{"formula": "Mn3Ir", "sg": "Pm-3m", "case": "neutral Mn-on-Ir antisite, 32-atom cell", "xc": "r²SCAN", "density of states within about 0.4 eV of the Fermi level [states/eV per atom]": 0.888, "spin polarisation near the Fermi level [%]": -28.06, "net spin moment of the cell [μB]": 103.4, "largest spin moment on one atom [μB]": 4.064}
{"formula": "ZrSc3N4", "sg": "#221", "case": "neutral point defect V_{Zr}, 32-atom cell", "xc": "GGA-PBEsol", "density of states within about 0.4 eV of the Fermi level [states/eV per atom]": 0.065}
{"formula": "TaTiV3W", "sg": "#160", "xc": "HSE", "density of states within about 0.4 eV of the Fermi level [states/eV per atom]": 1.085, "energy of mixing from Ta2V3W and Ti2V3W in the R-3m structure [meV/atom]": 6.106}
{"formula": "MgRuSi4", "sg": "#69", "case": "neutral point defect Si_{Ru}, 24-atom cell", "xc": "LDA", "density of states within about 0.4 eV of the Fermi level [states/eV per atom]": 0.360}
{"formula": "V3Ga2N", "sg": "#213", "case": "point defect C_{N}, 1 in 4", "xc": "mBEEF", "density of states within about 0.4 eV of the Fermi level [states/eV per atom]": 0.562}
{"formula": "ordered W1.5Mo0.5C", "sg": "#10", "case": "neutral point defect V_{W} (site 1 of 3), 36-atom cell", "xc": "r²SCAN", "density of states within about 0.4 eV of the Fermi level [states/eV per atom]": 0.474}
{"formula": "W5MoN6", "sg": "P3m1", "case": "neutral N vacancy (site 2 of 6), 48-atom cell", "xc": "GGA-PBEsol", "density of states within about 0.4 eV of the Fermi level [states/eV per atom]": 0.659}
{"formula": "Zr3PtN", "sg": "#63", "case": "neutral point defect V_{Zr} (15-fold site), 30-atom cell", "xc": "r2SCAN+SOC", "density of states within about 0.4 eV of the Fermi level [states/eV per atom]": 0.592}
{"formula": "Pt7Ni5", "sg": "P2/m", "case": "neutral Pt vacancy (next to 5 Ni and 7 Pt), 24-atom cell", "xc": "HSE", "remark": "doubtful: the cells may be in different spin or electronic states, so their differences needn't come from the stated change", "density of states within about 0.4 eV of the Fermi level [states/eV per atom]": 0.343, "spin polarisation near the Fermi level [%]": -10.80, "net spin moment of the cell [μB]": 16.07, "largest spin moment on one atom [μB]": 1.404}
{"formula": "PtNi3GeSi3", "sg": "R3", "case": "Al substituting for Ge, 1 in 4", "xc": "r²SCAN", "remark": "doubtful: the average over energy may be far from the value at the Fermi level itself, and can even change the other way", "density of states within about 0.4 eV of the Fermi level [states/eV per atom]": 0.350}
{"formula": "Mn2Fe3Ni7", "sg": "#22", "case": "point defect Pt_{Ni} (site 3 of 5), 4.76% Pt", "xc": "GGA-PBEsol", "density of states within about 0.4 eV of the Fermi level [states/eV per atom]": 1.153, "spin polarisation near the Fermi level [%]": -14.80, "net spin moment of the cell [μB]": 54.55, "largest spin moment on one atom [μB]": 2.939}
{"formula": "Ti6Al2C", "sg": "#225", "xc": "mBEEF", "density of states within about 0.4 eV of the Fermi level [states/eV per atom]": 0.935, "spin polarisation near the Fermi level [%]": -16.45, "largest spin moment on one atom [μB]": 0.267}
{"formula": "Ti7Nb3Ga3Sb3", "sg": "#189", "case": "neutral point defect V_{Sb}, 32-atom cell", "xc": "HSEsol", "remark": "doubtful: the average over energy may be far from the value at the Fermi level itself, and can even change the other way", "density of states within about 0.4 eV of the Fermi level [states/eV per atom]": 0.589}
{"formula": "Mg10LaPd2", "sg": "#2", "case": "neutral point defect V_{Mg} (8-fold site), 26-atom cell", "xc": "HSE", "density of states within about 0.4 eV of the Fermi level [states/eV per atom]": 0.426}
{"formula": "Ca2AgGa6Sn", "sg": "#21", "case": "point defect Sr_{Ca}, 1 in 6", "xc": "HSE", "density of states within about 0.4 eV of the Fermi level [states/eV per atom]": 0.192}
{"formula": "Ca2LaAg2Al7", "sg": "#166", "xc": "N12-SX", "density of states within about 0.4 eV of the Fermi level [states/eV per atom]": 0.313}
{"formula": "SrY3Zn4", "sg": "P4/mmm", "case": "Ba substituting for Sr, 1 in 4", "xc": "HISS", "density of states within about 0.4 eV of the Fermi level [states/eV per atom]": 0.560}
{"formula": "Sr2MgAu3Al4", "sg": "#115", "xc": "BEEF-vdW", "density of states within about 0.4 eV of the Fermi level [states/eV per atom]": 0.497}
{"formula": "Ta4V2C3", "sg": "#156", "case": "neutral point defect Ta_{i}, 36-atom cell", "xc": "r²SCAN", "density of states within about 0.4 eV of the Fermi level [states/eV per atom]": 0.429}
{"formula": "V2GaC", "sg": "P63/mmc", "case": "Cr substituting for V, 1 in 16", "xc": "HSE12s", "density of states within about 0.4 eV of the Fermi level [states/eV per atom]": 0.441}
{"formula": "Hf3Nb3TiC7", "sg": "Cm", "case": "neutral C vacancy (site 4 of 7), 42-atom cell", "xc": "r2SCAN+SOC", "density of states within about 0.4 eV of the Fermi level [states/eV per atom]": 0.254}
{"formula": "MoPt2Si3", "sg": "#26", "case": "point defect Co_{Pt} (10-fold site), 1 in 8", "xc": "r²SCAN", "density of states within about 0.4 eV of the Fermi level [states/eV per atom]": 0.197}
{"formula": "Ag2CuSn", "sg": "Pm", "xc": "GGA-PBEsol", "remark": "doubtful", "density of states within about 0.4 eV of the Fermi level [states/eV per atom]": 0.251}
{"formula": "La2Cu4ZnSi3", "sg": "#21", "xc": "HSE", "density of states within about 0.4 eV of the Fermi level [states/eV per atom]": 0.334}